1. La7Ta8SbO8N16 [P1], (2-10) surface: r2SCAN surface energy 1.5 J m-2
2. Pt2La2O7 [Fd-3m]: r2SCAN E_form -2.1 eV per atom